First-principles data

formula  space group  case  method  remark  core-level S 2p binding-energy shift (relative to the perfect crystal) [eV]
zinc-blende ZnS  F-43m  Ag on Zn's site next to a vacancy of S, charge -1, atom: S with 3 Zn at 2.29 to 2.31 Å and 1 Ag at 2.75 Å, 2.2 Å from the defect  PBEsol ΔSCF on r²SCAN geometries  such values missed their lab check, which had only other elements  -0.81